Computed values

Calculations on the monoclinic Ca2Sb2S5 (10-1) surface [P21/c] (top layer Ca, then S) with r²SCAN+rVV10 yield a perpendicular relaxation of the outermost calcium atoms away from the slab's central plane of -0.26 angstrom.

Calculations on the tetragonal MgFeIr4Ga2 (101) surface [P4/mmm] (top layer MgFe, then 2 Ir) with r²SCAN yield an electron work function of 3.77 eV.

With r²SCAN with HSE06 band edges, we obtain for Mg on Cu's site in Ag2CuAsO4 [P1] (in the growth that favours it most) a defect formation energy at mid-gap of 0.56 eV.

With r²SCAN with HSE06 band edges, we obtain for Sb-site Te (Te_Sb) in hexagonal Sr3SbBO3 [P63/mmc] a FWHM at 300 K of the luminescence from hole capture by a centre of charge 0 of 0.37 eV.